Q: What does r2SCAN meta-GGA give for orthorhombic LaCoAl4 (space group No. 51)?
A: The calculated band gap is 0.00 eV.